crystal  system  theory  remark  ⟨d_NN⟩ around Sc [Å]  distance from Sc to its closest neighboring atom [Å]  longest Sc nearest-neighbor bond length [Å]  off-site displacement of the scandium atom [Å]  mean nearest-neighbour distance at the substitution site in the pristine host [Å]
rhombohedral InGaZnO4 (R3m) with Sc substituting for 25% of the Ga (3.1×10²¹ dopants per cm³)  crystal with Ga and Zn in separate layers, periodic array of neutral dopants, at the undoped r2SCAN lattice, site symmetry 3m  r²SCAN  not checked against measurements  2.016  1.985  2.072  0.03  1.932